Q: What does LAK on r²SCAN geometries give for an In atom (bonded to 5 O and 1 H; to 5 O without the defect; 1.89 Å from the defect) at an O vacancy holding one H (charge -1; as H on metal; the missing O was bonded to 2 In and 2 Zn; nearest metals Zn at 1.8 Å, In at 2.0 Å, In at 2.3 Å, Zn at 2.4 Å and Zn at 3.3 Å) in amorphous In-Zn mixed oxide with a molar In-to-Zn ratio of 1:3 (remark: such values missed their lab check, which had only other elements; a learned potential made the glass; it may ionize in a larger cell; metals trap two of the electrons, and in HSE06 such forms are almost never as stable as charge +1)?
A: The ¹¹⁵In NQCC (C_Q) is 151 MHz.

Task: estimate the LDA result for (Sr, Zr)-codoped w-AlN with Sr on 12.5% and Zr on 12.5% of cation sites (stress-free, one quasi-random Al36Sr6Zr6N48 cell, single domain) (remark: the same calculation in r2SCAN+rVV10 missed its lab check).
Answer: d33 piezoelectric coefficient 10.6 pm/V, d31 piezoelectric coefficient -4.7 pm/V, d15 piezoelectric coefficient -5.1 pm/V and film piezoelectric modulus d33,f under substrate clamping, along c 6.37 pm/V

Q: What does RPBE//rev-vdW-DF2 give for the bond scission of adsorbed CHC(CF₃)O that gives CC(CF₃)O* and H* on rhodium (211)?
A: The activation energy (Ea) relative to the adsorbed reactant state is 0.36 eV.

Q: What does r²SCAN + Landauer transport give for the Σ57 (558)[1-10] symmetric tilt grain boundary in bcc W (remark: this method missed its lab check; may not be converged)?
A: The RA product is 1.20 fΩ m², the average probability of electron reflection is 50.1 % and the Landauer conductance per unit area is 0.4174 ×10¹⁵ S/m².

Task: estimate the GGA-PBEsol result for the polar Pca2₁ phase of HfO₂ with 12.5 cat.% La and 12.5 cat.% Nb (stress-free, one quasi-random Hf24La4Nb4O64 cell, single domain, axis 1 the long one and 3 along the polarization as counted from fluorite) (remark: not checked against measurements).
Answer: stiffness coefficient C44 72 GPa, stiffness coefficient C55 60 GPa and stiffness coefficient C66 102 GPa

Q: What does HSE give for chromium at the silicon position in β-Si₃N₄ (charge +1, spin 1/2, about Cs symmetry, nucleus: N with 2 Si at 1.76 to 1.77 Å and 1 Cr at 1.77 Å, 1.77 Å from the atom with the most spin, mean of 3 alike)?
A: The ¹⁴N isotropic hyperfine coupling constant is -9.76 MHz, the ¹⁴N anisotropic hyperfine constant b (A∥ = a + 2b) is -3.58 MHz, the ¹⁴N quadrupole coupling constant e²qQ/h is -0.53 MHz, the quadrupolar asymmetry parameter ηQ is 0.67, the N↑ − N↓ in the atom's Voronoi cell is -0.072 electrons and the atomic s spin population ρs (PAW sphere) is -0.005 electrons.

Task: estimate the RPBE result for an N dangling bond (backed by two Si) near the interface of Si₃N₄ on the polar faces of GaN (2.7 Å into the amorphous Si3N4 from interface 1, the Ga face, (0001), of GaN against Si3N4, total charge 0, reaction: N• + H2 → N-H + H) (remark: one path at one site in one model; the released atom ends up bonded, not free; not checked against measurements).
Answer: formation energy of the initial state from the neutral dangling bond and gas-phase H₂ 1.20 eV, saddle-point energy relative to the neutral dangling bond and H₂ at infinite separation 1.44 eV, EFS − E(DB⁰) − E(H₂, gas) -0.22 eV and reaction energy referenced to isolated reactants, with the products fully separated 0.26 eV

Q: What does PBEsol + Boltzmann transport with a constant mean free path give for hexagonal LiAu₃Sn₄ intermetallic (P6₃mc) (r2SCAN structure) (remark: the same calculation in r2SCAN missed its lab check; so anisotropic that a polycrystal's value can lie far from the mean)?
A: The apparent carrier density 1/(e·abs(⟨RH⟩)) at 295 K is 2.83 ×10²² cm⁻³ and the Hall mobility μH at 295 K per nanometer of mean free path is 1.11 cm² V⁻¹ s⁻¹.

Q: What does PBE0-D3(BJ)/SMD//B3LYP-D4 give for the aqueous hydrolysis of the Si-N bond of Si(NH₂)₂F-NHSiH₃ (Si3N4 cluster model) assisted by F⁻ (3 further explicit waters, etchant at 1 mol/L, associative path) (remark: this method missed its lab check; the change with temperature is unreliable; probably overstates the barrier, as another protonated group would leave first; ωB97M-V's Si-N barriers are far below those from measured etch rates)?
A: The log10 k (Eyring, per bond, k in s⁻¹, 80 °C, 1 M etchant) is 1.7.

Task: estimate the r²SCAN result for boron at the fluorine position in fluorite CaF₂ (remark: the spin is unsure; this charge state isn't settled).
Answer: local magnetic moment on the B atom in charge state +1, within its PAW sphere 0.39 μB, local magnetic moment on the B atom in charge state 0, within its PAW sphere 0.70 μB, local magnetic moment on the B atom in charge state -1, within its PAW sphere 0.97 μB and local magnetic moment on the B atom in charge state -2, within its PAW sphere 0.63 μB

Q: What does r²SCAN+rVV10//rev-vdW-DF2 give for the decomposition step of surface-bound cyclic CH₂CH₂CH₂CH₂CH to cyclic CH₂CH₂CH₂CHCH plus adsorbed H on Ru(101̄5) (remark: the same calculation in rev-vdW-DF2 missed its lab check)?
A: The activation energy (Ea) relative to the adsorbed reactant state is 0.07 eV.

Task: estimate the r²SCAN result for a Ga atom (with a share of the trapped electrons; neighbours O at 1.85, 1.86 and 1.95 Å; nearest metal In at 2.62 Å; 1.54 Å from the defect) at an O vacancy (charge 0; the missing O was bonded to 2 In and 1 Ga; nearest metals Ga at 1.5 Å, In at 1.8 Å, In at 2.4 Å, Zn at 3.2 Å and Zn at 3.2 Å) in InGaZnO₄ (amorphous, quench rate = 3 K/ps) (remark: a learned potential made the glass).
Answer: defect-induced increase in the s-electron population of the atom's sphere 0.09

Task: estimate the DD-RSH-CAM result for yttrium at the carbon position in beta-SiC (remark: this method missed its lab check).
Answer: trap level Et − Ev (4+/3+) 0.39 eV, trap depth Ec − Et (4+/3+) 2.06 eV, trap level Et − Ev (3+/2+) 1.24 eV and trap depth Ec − Et (3+/2+) 1.21 eV

Q: What does LC-ωPBE-D3(BJ)/SMD//B3LYP-D4 give for the aqueous cleavage of the Ti-N bond of Ti(NH2)3-NHTi(NH2)3 (a cluster model of a nitrogen-rich nitride of Ti) by HF with H3O⁺ (3 further explicit waters, etchant at 1 mol/L, its parts already together, a path on which the metal first binds the new group) (remark: this method missed its lab check; the vibrations don't confirm a saddle; includes the metal's uptake of water; the metal may hold too few waters; forms with a further bridge, which can be much lower, were left out)?
A: The relative Gibbs energy of TS3 (Ti-N scission, 25 °C, separated reactants = 0) is -478.8 kJ/mol.

Q: What does a collision-limit estimate on ωB97M(2)//PBE0-D3(BJ) give for the gas-phase reaction Ge(iBu)Cl3 → GeCl3 + iBu (remark: not checked against measurements)?
A: The log10 of the upper-bound first-order rate constant (s⁻¹) in the high-pressure limit at 200 °C is -16.7, the log10 of the upper-bound first-order rate constant (s⁻¹) in the high-pressure limit at 300 °C is -10.2 and the log10 of the upper-bound first-order rate constant (s⁻¹) in the high-pressure limit at 400 °C is -5.7.

Task: estimate the PBEsol on rescaled r²SCAN geometries result for an isolated 0.93 nm thick (100) slab of cubic Mo₃Al intermetallic (Pm3̄n) (7 atomic layers, both faces Al/Mo-terminated) (remark: not checked against measurements).
Answer: E − E_bulk per atom (0 K, μ of excess atoms set to that of metallic Al) 0.569 eV atom⁻¹ and surface energy per nominal area at 0 K (excess atoms referenced to Al metal) 2.82 J m⁻²